Computed values

LaNiCuSn2 (P4/nmm) | r²SCAN | second-order elastic constant C11 158 GPa | second-order elastic constant C12 46.9 GPa | second-order elastic constant C13 75.6 GPa | second-order elastic constant C33 133 GPa | second-order elastic constant C66 42.0 GPa
HfTl4Te4 (#148) | r²SCAN+rVV10 | Te 5p orbital occupancy per atom 4.4 | barycentre of the filled part of the Te 5p band referenced to the valence band edge Ev -2.24 eV